First-principles data

Task: estimate the hybrid DFT (HSE06) result for a (010)-oriented Cl2FRb surface in Cm (film 11.5 angstroms in thickness).
Answer: calculated band gap 4.4 eV

Q: What does DFT-PBEsol give for NiFe2Se4 (nickel iron selenide) in C2/m?
A: The calculated band gap is 0.0 eV.

Task: estimate the HISS+SOC result for a (100) film of Ba3AuAg3 (about 11 Å thick (on the ordered crystal's own axes), with Cu for the outermost Ag).
Answer: calculated band gap 0.0 eV

Task: estimate the HISS result for the (11-20) surface of TlCdSbBr6 in P312 (3.6 Å film).
Answer: calculated band gap 3.0 eV

Task: estimate the DFT (LDA) result for Bi2S3Se in Cm.
Answer: calculated band gap 1.0 eV

Task: estimate the hybrid DFT (HSE06) result for Ga4Al2As5P in C222.
Answer: calculated band gap 2.0 eV

Task: estimate the DFT-PBEsol result for the (010) surface of Rb4Hg2O (rubidium mercury oxide) in C2/m (film 8.5 angstroms in thickness) (remark: doubtful: the gap is so narrow that the bands may be crossed or inverted).
Answer: calculated band gap 0.1 eV

Task: estimate the DFT-PBEsol result for a (010) thin film of O4SiTi (approximately 9 Å thick, indexed in the ordered unit cell, with Se on the outermost O sites).
Answer: calculated band gap 0.0 eV

Q: What does OFR2 give for CoSi (cobalt silicide) in P2_1/c?
A: The calculated band gap is 0.0 eV.

Task: estimate the hybrid DFT (HSE06) result for the (100) surface of Hf3CSb in Cmcm (5.2 Å film).
Answer: calculated band gap 0.0 eV

Q: What does HISS give for the (100) surface of CsRbTlSb (cesium rubidium thallium antimonide) in Imm2 (film 9.2 angstroms in thickness)?
A: The calculated band gap is 0.9 eV.

Q: What does hybrid DFT (HSE06) give for a (11-20)-oriented intermetallic PdCuSn2 surface in P-3m1 (film 4.1 angstroms in thickness)?
A: The calculated band gap is 0.0 eV.